Calculated properties

[r2SCAN+rVV10] Cs2Sc2TiSe6 in C2/m: hole mass (along a) = 0.33 m_e, hole mass (along b) = 0.33 m_e, hole mass (normal to the ab plane) = 26 m_e
[r2SCAN+rVV10] Ca8As5Br in I-4: hole mass (in the ab plane) = 0.59 m_e, hole mass (along c) = 0.89 m_e
[r2SCAN+rVV10] C10H5BrCl2N2 in P2_1: hole mass (along b) = 1.9 m_e, hole mass (along a) = 6.2 m_e
[DFT-r2SCAN] LiSr2Fe2N3 in C2/c: hole mass (at 6° from [10−1]) = 0.39 m_e, hole mass (along b) = 2.2 m_e, hole mass (at 6° from [101]) = 7.7 m_e